{"compound": "monoclinic C10H14Cl2F5N3Ti", "space_group": "C2/c", "method": "r2SCAN+rVV10 shifted to the HSE06 gap", "RI (long-wavelength limit)": 1.73, "ε_inf": 3.00, "index of refraction at 589 nm": 1.78, "double refraction at long wavelengths": 0.341, "double refraction for 589 nm light": 0.414, "reciprocal dispersive power": 18}
{"compound": "YCuMnTe3", "space_group": "Cmcm", "method": "r2SCAN+rVV10 shifted to the HSE06 gap", "RI (long-wavelength limit)": 3.16, "ε_inf": 9.99, "index of refraction at 589 nm": 3.69, "double refraction at long wavelengths": 0.465, "double refraction for 589 nm light": 0.808, "photon energy hν at the 1 per micron onset of direct absorption [eV]": 0.84}
{"compound": "monoclinic Cs2K4Zn2O5", "space_group": "C2/m", "method": "r2SCAN shifted to the HSE06 gap", "RI (long-wavelength limit)": 1.76, "ε_inf": 3.11, "index of refraction at 589 nm": 1.81, "double refraction at long wavelengths": 0.054, "double refraction for 589 nm light": 0.073, "reciprocal dispersive power": 19}
{"compound": "CsSnI2Br perovskite", "space_group": "P4/mmm", "method": "r2SCAN+rVV10 shifted to the HSE06 gap", "RI (long-wavelength limit)": 2.83, "ε_inf": 8.03, "index of refraction at 589 nm": 2.75, "double refraction at long wavelengths": 0.506, "double refraction for 589 nm light": 0.052, "photon energy hν at the 1 per micron onset of direct absorption [eV]": 0.54}
{"compound": "orthorhombic CaLuCuSe2S", "space_group": "Cmcm", "method": "r2SCAN shifted to the HSE06 gap", "RI (long-wavelength limit)": 2.61, "ε_inf": 6.80, "index of refraction at 589 nm": 2.80, "double refraction at long wavelengths": 0.041, "double refraction for 589 nm light": 0.048, "photon energy hν at the 1 per micron onset of direct absorption [eV]": 2.75}
{"compound": "monoclinic GaAlF4", "space_group": "C2/m", "method": "r2SCAN+rVV10 shifted to the HSE06 gap", "RI (long-wavelength limit)": 1.66, "ε_inf": 2.76, "index of refraction at 589 nm": 1.70, "double refraction at long wavelengths": 0.070, "double refraction for 589 nm light": 0.089, "reciprocal dispersive power": 24}
{"compound": "triclinic C8H10F3N3O3", "space_group": "P-1", "method": "r2SCAN+rVV10 shifted to the HSE06 gap", "RI (long-wavelength limit)": 1.62, "ε_inf": 2.63, "index of refraction at 589 nm": 1.65, "double refraction at long wavelengths": 0.286, "double refraction for 589 nm light": 0.315, "reciprocal dispersive power": 30}
{"compound": "triclinic C18H4F4N4S4", "space_group": "P-1", "method": "r2SCAN+rVV10 shifted to the HSE06 gap", "RI (long-wavelength limit)": 2.24, "ε_inf": 5.02, "index of refraction at 589 nm": 3.13, "double refraction at long wavelengths": 1.316, "double refraction for 589 nm light": 3.035, "photon energy hν at the 1 per micron onset of direct absorption [eV]": 2.16}
{"compound": "Cs2HgSnCl6", "space_group": "Fm-3m", "method": "r2SCAN+rVV10 shifted to the HSE06 gap", "RI (long-wavelength limit)": 2.24, "ε_inf": 5.03, "index of refraction at 589 nm": 5.17, "photon energy hν at the 1 per micron onset of direct absorption [eV]": 2.10, "calculated energy difference ΔE (absorption onset minus band gap) [eV]": 0.91, "photon energy hν at the 10 per micron onset of direct absorption [eV]": 2.10}
{"compound": "tetragonal Cs2NaLiTe2", "space_group": "P-4m2", "method": "r2SCAN+rVV10 shifted to the HSE06 gap", "RI (long-wavelength limit)": 2.09, "ε_inf": 4.35, "index of refraction at 589 nm": 2.22, "double refraction at long wavelengths": 0.003, "double refraction for 589 nm light": 0.009, "reciprocal dispersive power": 11}
{"compound": "monoclinic ZnCm2TiO6", "space_group": "P21/c", "method": "r2SCAN shifted to the HSE06 gap", "RI (long-wavelength limit)": 2.20, "ε_inf": 4.86, "index of refraction at 589 nm": 2.26, "double refraction at long wavelengths": 0.032, "double refraction for 589 nm light": 0.037, "reciprocal dispersive power": 30}
{"compound": "C10H4ClMnO4S", "space_group": "P-1", "method": "r2SCAN+rVV10 shifted to the HSE06 gap", "RI (long-wavelength limit)": 1.92, "ε_inf": 3.70, "index of refraction at 589 nm": 1.99, "double refraction at long wavelengths": 0.304, "double refraction for 589 nm light": 0.348, "reciprocal dispersive power": 18}